Fe3CoPt4Ni6 (space group Pm, no. 6) by hybrid DFT (HSE06) (remark: doubtful: it includes the strain energy of another functional's geometry) => ΔE_mix vs. R-3m Co2Pt2Ni3 and R-3m Fe2Pt2Ni3 -42.91 meV atom⁻¹